DFT results

MgSc2HfO6 (space group R3) / r2SCAN meta-GGA (remark: signs depend on the cell's orientation) / ionic Pockels tensor component r33^ion: 1.44 pm/V / ionic Pockels tensor component r11^ion: -1.40 pm/V / ionic Pockels tensor component r22^ion: -1.08 pm/V / ionic Pockels tensor component r13^ion: -0.95 pm/V / ionic Pockels tensor component r51^ion: -0.82 pm/V / ionic Pockels tensor component r41^ion: -0.16 pm/V
TlBe2F5 (space group C2/c), mobile holes (h⁺) / HSE06 + spin-orbit coupling / thermopower S with 1e+18 carriers/cm³ at 600 K: 823 μV/K / thermopower S with 1e+19 carriers/cm³ at 600 K: 624 μV/K / thermopower S with 1e+20 carriers/cm³ at 600 K: 426 μV/K / thermopower S with 1e+21 carriers/cm³ at 600 K: 226 μV/K